First-principles data

At the rev-vdW-DF2 level, a neutral Ge vacancy in GeSb2Se2Te2 in R3m (28-atom cell) shows a theoretical ε(lowest unoccupied) − ε(highest occupied) of 0.000 eV.

At the DFT-PBE level, the (110) surface of zinc-blende InSb in F-43m (18.8 Å film) shows an ionization energy of 4.50 eV. In the lab, it shows an ionisation energy of 4.77 eV (single crystal, (110) face, 300 K, p-type, 5e14 cm-3, photoelectric emission).

At the DFT (r2SCAN) level, a neutral vacant Te site (Va(Te)) (site 3 of 5) in Mo4Se3Te5 in Cm (24-atom supercell, referenced to the pure elements) (remark: doubtful: it includes the strain energy of another functional's geometry) shows a defect formation energy of 2.90 eV.

At the PET-OMAD-S (machine-learned potential) level, TaSiC2 in P3m1 shows a cell volume per atom of 12.2 Å³ per atom.

According to DFT-PBEsol, Rh2As in Fm-3m has an electronic DOS in a window of about ±0.4 eV centered on the Fermi energy of 0.385 states/eV per atom.

According to DFT-PBEsol, a (11-20)-oriented Ti2InC MAX phase surface (d_slab = 4.7 Å) has an average nearest-neighbor distance of 2.248 Å, a geometric slab thickness excluding atomic radii of 3.179 Å and a shortest interatomic contact of 1.999 Å.

At the vdW-DF-cx level, a (001)-oriented β-cobalt metal surface (d_slab = 5.2 Å) shows a workfunction of 4.56 eV. In the lab, Co (fcc, Fm-3m) shows a work function of 5 eV.

According to r2SCAN+D3(BJ), a (010)-oriented In5NP3As surface in Imm2 (d_slab = 6.1 Å) has an ionization energy of 4.90 eV.

According to GLLB-SC, the (001) facet of low cristobalite (silicon dioxide) (d_slab = 5.3 Å) has a theoretical band-gap energy of 7.20 eV. As measured, bulk SiO2 (phase not stated) has a band gap of 9.0 eV (indirect).

At the SCAN level, a neutral Si self-interstitial (Si(i)) in diamond cubic elemental silicon in Fd-3m (32-atom supercell, referenced to the pure elements) (remark: doubtful: it includes the strain energy of another functional's geometry) shows a defect formation energy of 4.43 eV.

At the r2SCAN+D3(BJ) level, Na3Li5Se4 in P-43m shows an orientationally averaged electronic relative permittivity ε_r,∞ of 3.802, a long-wavelength index of refraction (isotropic average) of 1.950 and a birefringence Δn (n_e − n_o) of 0.000.

According to DFT-PBE, Cd incorporated on the In sublattice (Cd(In)) (site 2 of 2) in InGaAlN3 in Cm (1/6 substitution) has a substitutional energy of 2.13 eV.

According to DFT (r2SCAN), a (100)-oriented HfPtGe2 surface in Pmn21 (d_slab = 5.8 Å) (remark: doubtful: it includes the strain energy of another functional's geometry) has a surface energy γ of 1.47 J/m^2.

At the DFT-PBE level, a (010)-oriented Sn2Si2Ge3C surface in Cm (d_slab = 9.7 Å) shows an average nearest-neighbor distance of 2.253 Å, a geometric slab thickness excluding atomic radii of 9.136 Å and a shortest interatomic contact of 1.865 Å.

At the DFT-PBE level, a sheet of PbO shows a cell length a of 4.048 Å, an average nearest-neighbor distance of 2.352 Å, a z_max − z_min of the atomic positions of 2.396 Å and an average bond length from O to its 4 closest atoms of 2.352 Å.

According to DFT-PBEsol, MnNiAl2 in P4/mmm has an electronic DOS in a window of about ±0.2 eV centered on the Fermi energy of 0.471 states/eV per atom, a mean Fermi velocity ⟨v_F⟩ of 4.240 10⁵ m/s, a spin polarization P close to the Fermi level of -22.16 % and a largest local spin magnetic moment μ_spin of 2.178 μB.